Calculated properties

ZrAuIn (P-42m) | optB86b-vdW | average DOS within approximately ±0.4 eV of the Fermi level 0.629 states/eV per atom
θ-Al2Cu (I4/mcm) | HSE06 | average DOS within approximately ±0.4 eV of the Fermi level 0.275 states/eV per atom
TiPtAl2 (P4/mmm) | TPSS | computed band-gap energy 0.00 eV
BScN2 (P-3m1) | rev-vdW-DF2 (remark: doubtful: the gap is so narrow that the bands may be inverted) | harmonic average of the effective mass of holes over crystal directions 0.490 m0
Mn2FeCoNi2 (P3m1) | PBEsol | enthalpy of formation 0.12 eV atom⁻¹
In3Al2B3P8 (P222), -1% (010) biaxial strain | PET-OMAD-S+D3(BJ) (machine-learned potential) | volume 17.6 Å^3/atom
NaAg2AlCl6 (R3), +2.4% (10-10) biaxial strain | r²SCAN | volume 22.7 Å^3/atom
CrFeCo4Al2 (R-3m) | AM05 | average DOS within approximately ±0.2 eV of the Fermi level 0.639 states/eV per atom | spin polarization near the Fermi level 92.28 % | maximum local spin moment 2.745 Bohr magnetons
PbSrTi2O6 (P4/mmm) | PBEsol (remark: doubtful) | harmonic average of the effective mass of holes over crystal directions 1.391 m0
Co2CuIn2 (I4/mmm) | PBEsol | spin polarization near the Fermi level -64.59 % | maximum local spin moment 1.494 Bohr magnetons
Zr2Cu3AgGe4 (C222) | PBEsol | enthalpy of formation -0.29 eV atom⁻¹
NbWGe2Si2 (C2/m), at p = 5 GPa | r²SCAN | volume 14.4 Å^3/atom
CrAl4 (I4/m), spins ferromagnetic | HSE06 (remark: doubtful: it includes the strain energy of another functional's geometry) | enthalpy of formation 0.10 eV atom⁻¹ [experiment: CrAl4 (ε): formation enthalpy -85.9 kJ/mol]
Sc5Bi4Se (I4/m) | PET-OMAD-S (machine-learned potential) | volume 24.9 Å^3/atom
La2CoGa8 (P4/mmm), +2% [100] uniaxial strain | r²SCAN | c-axis lattice parameter 11.44 Å | theoretical density 6.777 g/cm3 | mean nearest-neighbor separation 2.814 Å | d_min(La–first shell) 3.082 Å | distance from La to its farthest first-shell neighbor 3.448 Å | mean lateral strain ε_lat -0.375 %
Mg3Nb2O8 (C2/m) | r²SCAN | unit cell dimension a 10.47 Å | lattice parameter b 6.064 Å | c-axis lattice parameter 5.161 Å | theoretical density 4.215 g/cm3 | mean nearest-neighbor separation 1.908 Å | conventional-cell β 111.6 deg
ordered Si0.5Ge2.5N4 (Pm), under +5.4% shear between [001] and [010] | PBEsol | computed band-gap energy 2.35 eV
MnPd4Cu3Ni (Fmm2), at 6 GPa | HSE06 | computed band-gap energy 0.00 eV
ZnIn2PbAs4 (I-42m) | PBEsol (remark: without LO-TO splitting) | highest-frequency Γ mode without LO–TO splitting 226 cm-1
Hf2TaTiCr8 (P-4m2) | r²SCAN | theoretical density 9.881 g/cm3 | mean nearest-neighbor separation 2.595 Å | unit cell dimension a 4.917 Å | c-axis lattice parameter 6.964 Å | ⟨dNN⟩ (Ti site, 16-fold coordination) 2.913 Å
CrSCl (P3m1), at p = 4 GPa | LDA | volume 16.6 Å^3/atom
Ta2Nb3Pd (Cmmm) | r²SCAN | theoretical density 11.85 g/cm3 | mean nearest-neighbor separation 2.792 Å | unit cell dimension a 4.662 Å | lattice parameter b 13.51 Å | c-axis lattice parameter 3.324 Å | ⟨dNN⟩ (Pd site, 14-fold coordination) 3.015 Å
GaAlPAs (P3m1) | GW (G₀W₀@PBE) | computed min. direct gap 1.743 eV
Hg2ZnSTe2 (I-4m2) | PBEsol | enthalpy of formation -0.22 eV atom⁻¹